Simulation summary

| compound | symmetry | case | method | surface energy per unit area [J m-2] |
|---|---|---|---|---|
| Ag7Cu2 | C2/m | (100) surface, 8.6 Å film | r²SCAN | 1.27 |